Simulation summary

[HSE06 on r2SCAN+rVV10 geometries] free-standing Hf0.5Zr0.5O2 slab (parent phase: polar orthorhombic Pca21, orientation: (101), cation layers: 4), [001] polar axis, Hf and Zr on alternating atomic planes, coverage per 37 Å² of 1 OH⁻ (positive face) and 1 H⁺ (negative face) (remark: not checked against measurements; sensitive to the arrangement of H; the k-mesh can miss a band edge): electron affinity χ of the positively poled surface, referenced to the bulk conduction band minimum = 1.28 eV, electron affinity of the P− face measured from the bulk EC = 1.44 eV
[HSE06-D3(BJ)//r2SCAN+rVV10] dimerized Si(100)-(2×1) with one terminal Si-Cl bond per dimer atom, etch step (*O)(*Si)(*SiCl)SiCl + HCl(g) → (*O)(*SiCl)SiCl2 + *SiH (HCl breaking the Si-Si back bond; O inserted in one of its back bonds), supercell cross-section 1.18 nm² (remark: r2SCAN+rVV10 missed its lab check on barriers; a lower path may exist): intrinsic activation barrier (referenced to the adsorbed reactants) = 2.02 eV, transition-state energy relative to the separated reactants = 1.86 eV, reverse barrier = 2.36 eV, overall reaction barrier, taken as the greatest climb from any state to one after it = 2.02 eV
[rev-vdW-DF2//r2SCAN+rVV10] Br-covered W(110) (0.9 Br atoms per nm² on the terrace), etch step *WBr + *Br → WBr2(g) (the W is an adatom, and takes Br from the terrace), 1.13 nm^2 surface supercell (remark: not checked against measurements; a higher saddle may lie on the way): reverse activation energy from the adsorbed products = 0.47 eV
[rev-vdW-DF2//r2SCAN+rVV10] amorphous SiO2 with 4.1 OH per nm², reaction [C4H10O2Si]H* + MoO2Cl2 → [C4H10O2Si]MoO2Cl* + HCl at a full inhibitor layer of butyltrihydroxysilane (bound by Si(nBu)(OH)3 + H* → SiC4H11O2* + H2O; 2.8 per nm²), less one molecule per cell,, 1.45 nm² cell (remark: not checked against measurements; an unconfirmed saddle; one patch of a glass that a learned potential made; the slab has a lower form): transition-state energy relative to the separated reactants = -0.12 eV, ΔE‡ (from the adsorbed state) = 0.64 eV